Calculated properties

When VWS4 (C2/m) is calculated with PBE+D3(BJ) (remark: doubtful), the density of states within about 0.4 eV of the Fermi level is 0.446 states/eV per atom.